Computed values

GaN (gallium nitride), point defect $\mathrm{Ni_{i}}$, charge +2, spin 1, about C3v symmetry, nucleus: Ga with 4 N at 1.91 to 2.01 Å and 1 Ni at 2.63 Å, 2.63 Å from the atom with the most spin, mean of 3 alike; r2SCAN on HSE06 geometries (remark: the isotropic part lacks core polarization; in a test radical the isotropic part was over 25% off the all-electron value); A$_{iso}$(⁶⁹Ga) -6.12 MHz; b(⁶⁹Ga) (axial hf term, A∥ = a + 2b) 0.83 MHz